DFT results

CuSbF₇ (Imma)
functional: GGA-PBE
V/N: 17.8 Å³/atom